r²SCAN+rVV10 with HSE06 band edges + a hydrogenic model with r²SCAN's band mass predicts that Zn on Al's site in AlSb in F-43m (in the growth that favours it most, with chemical potentials relative to the elements of 0 eV for Zn and -0.37 eV for Al) (remark: not checked against measurements) has a formation energy with Fermi level at valence band top (charge 0) of 0.76 eV.

rev-vdW-DF2 gives vanadous chloride in C2/m, no. 12 (remark: open d shells are described poorly without a U; only collinear orders in a small cell were searched) a net magnetic moment per formula unit of 0.00 μB and a largest atomic moment of 2.50 μB.

harmonic transition-state theory on optB88-vdW//rev-vdW-DF2 gives the reaction AlH2(N(CH3)2)* → AlH2* + N(CH3)2* on Al-terminated θ-CuAl2(001) (remark: the same calculation in rev-vdW-DF2 missed its lab check on barriers) a log10 of the forward rate constant in s⁻¹ (200 °C) of 4.0, a log10 of the forward rate constant in s⁻¹ (300 °C) of 5.7, a log10 of the forward rate constant in s⁻¹ (400 °C) of 7.0, a log10 of the backward rate constant in s⁻¹ (300 °C, per site at unit coverages) of 9.3 and a log10 of the reaction probability per collision from the gas (300 °C) of 0.0.

ωB97X-D3(BJ) gives gaseous SiMe2(tBu)⁺ (singlet, cation of: (tert-butyl)dimethylsilicon) a zero-point energy of 5.324 eV.

r2SCAN predicts that an O atom (bonded to 1 In and 2 Zn; 3.71 Å from the defect) at interstitial H (charge -1; as a hydroxyl; nearest metals Zn at 2.5 Å, Zn at 2.5 Å, Zn at 3.2 Å, Ga at 3.6 Å and In at 3.6 Å) in a-InGaZnO4 at a low density of 4.75 g/cm³ (remark: not checked against measurements; a learned potential made the glass; metals trap two of the electrons, and in HSE06 such forms are almost never as stable as charge +1; without the cell's charged background, about 0.2 eV higher per unit of positive charge; with the core hole its sign may differ) has an initial-state O 1s binding-energy shift (relative to its element's mean in the defect-free film) of -0.40 eV and an initial-state O 1s binding-energy shift (relative to the same atom without the defect) of -0.33 eV.

ωB97X-D3(BJ) gives gaseous SnF(dmamp)⁻ (doublet, rearranged, anion of: (1-dimethylamino-2-methyl-2-propoxo)fluorotin) a Hirshfeld charge on the Sn atom of -0.09 e, a Hirshfeld charge on the F atom of -0.39 e, a Hirshfeld spin population on the Sn atom of 0.86 and a Hirshfeld spin population on the F atom of 0.04.

CCSD(T)//ωB97X-D3(BJ) predicts that the gas-phase reaction e + Rh(SiH3)(CO) → CO⁺ + Rh(SiH3) + 2e (remark: not checked against measurements; some of this molecule's thresholds have a large triples correction) has a thermochemical threshold energy at 0 K of 16.27 eV.

r²SCAN+rVV10 predicts that single Sn atom on free-standing monolayer 1H-MoTe2 with one Te of the top layer substituted by O (remark: this method missed its lab check) has a binding energy (at its deepest site, against the free atom, positive if bound) of 1.66 eV, an energy relative to the free atom (at the transition state for passing through) of 0.79 eV, an energy relative to bulk Sn (at its deepest site) of 1.73 eV, an energy relative to bulk Sn (at the transition state for passing through) of 4.18 eV, an energy relative to an adatom on the pristine sheet (at its deepest site) of -0.46 eV and an energy relative to an adatom on the pristine sheet (at the transition state for passing through) of 1.99 eV.

HSE06 predicts that an O vacancy holding one H (charge 0; as H on metal; the missing O was bonded to 2 Ga and 1 Zn; nearest metals Ga at 1.6 Å, Ga at 1.9 Å, Zn at 2.2 Å, Ga at 3.2 Å and Ga at 3.3 Å) in amorphous In-Ga-Zn oxide (In:Ga:Zn = 1:3:2) (remark: not checked against measurements; a learned potential made the glass) has an energy relative to the mean of the two neighbouring charge states (positive if this form is never stable) of 0.71 eV.

harmonic transition-state theory on rev-vdW-DF2 gives Nb(CH2)(CH3)(ads) → Nb(CH3)(ads) + CH2(ads) on NbSi2(10-12) with Si termination (remark: this method missed its lab check on barriers) a log10 of the forward rate constant in s⁻¹ (200 °C) of 4.8, a log10 of the forward rate constant in s⁻¹ (300 °C) of 6.2, a log10 of the forward rate constant in s⁻¹ (400 °C) of 7.2 and a log10 of the backward rate constant in s⁻¹ (300 °C, per site at unit coverages) of 5.3.

transition-state theory on r²SCAN+rVV10 gives the reaction O-H* + MoO2Cl2 → O-MoO2Cl* + HCl at a full inhibitor layer of tris(dimethylamino)(methyl)silane (bound by SiMe(NMe2)3 + H* → SiC5H15N2* + C2H7N; 1.8 per nm²), less one molecule per cell, on amorphous Al2O3 with 7.2×10¹⁴ OH/cm² (1.11 nm² supercell, gas pressure 10 Pa) (remark: not checked against measurements; one patch of a glass that a learned potential made; other bonds change too; the slab has a lower form; with estimated vibrations) a log10 of the rate constant of desorption of the gaseous product in s⁻¹ (400 °C) of 10.5 and a log10 of the reaction probability per collision (400 °C) of 0.0.

HISS predicts that N_O in amorphous In-Ga-Zn-O (In:Ga:Zn = 3:2:1) (site: O, original bonds: O–In 2.08 Å, O–In 2.13 Å, O–In 2.27 Å) (remark: a learned potential made the glass; not checked against measurements, and a related check on crystals missed; one site in one model) has a reaction energy of filling the O vacancy (negative if favourable) (from ½N2, charge 0 when empty and -1 when filled, Fermi level at the conduction band minimum) of 0.18 eV and a reaction energy of filling the O vacancy (negative if favourable) (from ½N2, charge +2 when empty and -1 when filled, Fermi level at the conduction band minimum) of -0.96 eV.

r²SCAN+rVV10 predicts that 1H-WS2 monolayer, free-standing, with two side-by-side S vacancies in the upper S plane and one Sn atom (saddle-point geometry for through-sheet diffusion) has a deformation energy of the sheet of 6.58 eV.

rev-vdW-DF2 predicts that the bond-breaking step that turns adsorbed CH3CNCH3 into adsorbed CH3CNCH2 plus hydrogen adatom on Ni/Si-terminated NiSi(111) (remark: this method missed its lab check; the surface itself rearranges) has an activation barrier from the adsorbed reactant of 1.30 eV.

r2SCAN predicts that the hop of a host Si atom into an adjacent Si vacancy in Ru2Si in Pnma, no. 62 (jump distance 3.47 Å, fractional displacement (-0.5, 0, -0.3)) (remark: not checked against measurements) has an energy barrier of 3.18 eV.

transition-state theory on r²SCAN+rVV10 gives the reaction MoO2Cl2 → MoO2Cl2* (between the inhibitors) at a full inhibitor layer of pivalic acid (bound by tBuCOOH → C5H9O* + O* + ½ H2; 2.6 per nm²) on Mo(110) (clean surface) (1.54 nm² supercell, gas pressure 10 Pa) (remark: not checked against measurements; from a constrained structure, not a true saddle; the inhibitors move aside, over an unknown barrier; the top may be a constrained point on the way into the layer; with estimated vibrations) a log10 of the prefactor of the reaction from the adsorbed state in s⁻¹ (400 °C) of 12.2 and a log10 of the rate constant of the reaction from the adsorbed state in s⁻¹ (400 °C) of 9.6.

optB88-vdW//rev-vdW-DF2 gives the reaction CH3NCCH2* → CH3NC* + CH2* on Si-terminated MnP-type RhSi(011) (axes b < a < c) (remark: not checked against measurements) a reaction energy (each species adsorbed separately) of 0.79 eV.

r²SCAN-D4//ωB97X-D3(BJ) gives the gas-phase reaction e + TaO(OH)3 → OH⁺ + TaO(OH)2 + 2e (remark: not checked against measurements) a thermochemical threshold energy at 0 K of 18.44 eV.

HSE06 predicts that C_P in In4AsP3 in P-43m, no. 215 (ordered structure, atoms exchanged with the bulk elements) (remark: not checked against measurements) has a formation energy with Fermi level in mid gap of 3.38 eV, a most stable charge with Fermi level in mid gap of -1 e and a formation energy with Fermi level at valence band top (charge -1) of 3.96 eV.

ωB97M-V//ωB97X-D3(BJ) predicts that the gas-phase dissociative ionization e⁻ + Mo(NtBu)2Me → Mo(NtBu)Me⁺ + NtBu + 2 e⁻ (remark: not checked against measurements) has a thermochemical threshold energy at 0 K of 11.03 eV.

ωB97M-V//ωB97X-D3(BJ) gives the gas-phase dissociative electron attachment e⁻ + NHtBu → NtBu + H⁻ (parent molecule: tert-butylaminyl radical) (remark: not checked against measurements) a thermochemical threshold energy at 0 K of 2.88 eV.

TASK gives interstitial H near the interface of SiO2 on Si(110) (1.5 Å into the Si from interface 1, bonded to 2 Si at charge +1, bonded to 1 Si at charge -1) (remark: one site in one model; its depth differs with its charge; the same calculation in HSE06 missed its lab check) an effective correlation energy U (charge 0) of -0.62 eV.

a mean-field microkinetic model on r²SCAN+rVV10//rev-vdW-DF2 (worse than guessing on published processes) gives two-step thermal ALD of IrSi on the Si termination of IrSi(011) (axis convention b < a < c) with the Ir(acac)3 half-cycle followed by the SiH2Cl2 half-cycle (doses: 10 Pa for 2 s then 100 Pa for 10 s, with 5 s purges, acac: acetylacetonate) (remark: this model missed its lab check; growth from the precursor alone may be false; the model has no sink for the precursor's carbon, so any that stays limits growth; some by-products' volatility is assumed; unlimited, CVD-like growth from an endless supply of gas, with solid C favoured) a net Ir growth per cycle (400 °C) of 5.0 atoms/nm² and a net Si growth per cycle (400 °C) of 5.8 atoms/nm².

r²SCAN-D4//PBE0-D3(BJ) predicts that the gas-phase reaction Mo(OEt)6 → MoH(OEt)5 + MeCHO (remark: not checked against measurements) has a reaction enthalpy at 298 K of 162.8 kJ/mol.

PBE0-D3(BJ) on r²SCAN+rVV10 geometries predicts that one CH4 molecule in BPSG dielectric containing three boron and two phosphorus atoms per 14 silicon atoms (represented by Si28B6P4O75) (remark: not checked against measurements; the glass is a bond-switching model) has a solution energy at the lowest site (from the free gas, negative if bound, median over 5 cells) of -0.27 eV.

B2GP-PLYP-D3(BJ)//ωB97X-D3(BJ) predicts that gaseous CH2ClI (name: chloroiodomethane) has a vertical ionization energy of 9.67 eV and an adiabatic ionization energy of 9.65 eV.

rev-vdW-DF2 gives Pd in place of one Ir atom 4.4 Å below the Ir(111) surface (remark: this method missed its lab check on pure metals) a substitution energy (Pd taken from solid Pd, Ir returned to solid Ir) of 0.39 eV.

r²SCAN ΔSCF on r²SCAN+rVV10 geometries gives a C atom (bonded to 2 H and 2 C; one of 2 alike) of intact adsorbed Ru(EtCp)2 on clean m-ZrO2(-111) (adsorbate coverage of 0.75 per nm²) (remark: not checked against measurements) a core-level C 1s binding-energy shift (relative to C bonded to 2 H and 2 C in gaseous Ru(EtCp)2) of 0.05 eV, an initial-state part of the C 1s shift (relative to C bonded to 2 H and 2 C in gaseous Ru(EtCp)2) of 0.84 eV and a final-state (screening) part of the C 1s shift (relative to C bonded to 2 H and 2 C in gaseous Ru(EtCp)2) of -0.79 eV.

RPBE//rev-vdW-DF2 gives the surface reaction cyclo[CCHCHCHCH](ads) → cyclo[CCCHCHCH](ads) + H(ads) on Rh(211) an activation barrier from the adsorbed reactant of 0.83 eV.

RPBE//rev-vdW-DF2 predicts that the decomposition of surface-bound CH3CH2CHC to surface-bound CH3CHCHC and hydrogen adatom on W(110) (remark: not checked against measurements) has a reaction energy (each species adsorbed separately) of -0.33 eV.

r2SCAN predicts that a Zn atom (bonded to 4 O; 2.58 Å from the defect) at interstitial H (charge -1; as a hydroxyl; nearest metals Zn at 2.3 Å, Zn at 2.5 Å, Zn at 2.6 Å, In at 2.9 Å and Zn at 2.9 Å) in a-InGaZnO (In:Ga:Zn = 1:1:2) (remark: not checked against measurements; a learned potential made the glass; it may ionize in a larger cell; metals trap two of the electrons, and in HSE06 such forms are almost never as stable as charge +1; includes a lasting rearrangement of the glass; without the cell's charged background, about 0.2 eV higher per unit of positive charge; with the core hole its sign may differ) has an initial-state Zn 1s binding-energy shift (relative to its element's mean in the defect-free film) of 0.04 eV and an initial-state Zn 1s binding-energy shift (relative to the same atom without the defect) of 0.26 eV.

harmonic transition-state theory on rev-vdW-DF2 gives the reaction CH3N(C)CH2* + O* → CH3N(C)CH* + OH* on the Ru(0001) surface (remark: this method missed its lab check on barriers) a log10 of the forward rate constant in s⁻¹ (200 °C, per site at unit coverages) of -2.2, a log10 of the forward rate constant in s⁻¹ (300 °C, per site at unit coverages) of 0.5, a log10 of the forward rate constant in s⁻¹ (400 °C, per site at unit coverages) of 2.4 and a log10 of the backward rate constant in s⁻¹ (300 °C, per site at unit coverages) of 5.6.